First-principles data

r²SCAN gives triclinic In5As3PSb (space group P1) a mass density of 5.424 g/cc, a mean nearest-neighbour (NN) spacing of 2.625 Å, a lattice parameter a of 6.158 Å, a b lattice parameter of 7.532 Å, a cell length c of 7.540 Å and a mean separation ⟨d⟩ between arsenic and its 4 closest neighbors of 2.652 Å. PBEsol gives orthorhombic TiNbCo2Pt2Al2 (space group C222) a theoretical VBM–CBM gap of 0.00 eV. r²SCAN predicts that a platinum substitutional on palladium (site 1 of 3) in tetragonal Ca2Pd4Ga3Si (space group P-4m2) (12.5% Pt doping) has an electronic density of states near the Fermi level (within about 0.4 eV) of 0.475 states/eV per atom. HSEsol gives a lead substitutional on cobalt in L12 VCo3 (1 in every 24 substituted) an electronic density of states near the Fermi level (within about 0.4 eV) of 0.377 states/eV per atom.